Simulation summary

compound  space group  case  method  result
Ti5Mn4Cu  P4/mmm  (110) surface, 4.2 Å film  DFT (PBEsol)  mean distance to the nearest neighbour 2.378 Å; distance between the film's outermost nuclei 2.232 Å; shortest distance between two atoms 2.334 Å
trigonal Li6Sn2SiF18  #143  -  evGW0@PBEsol  calculated band gap 10.97 eV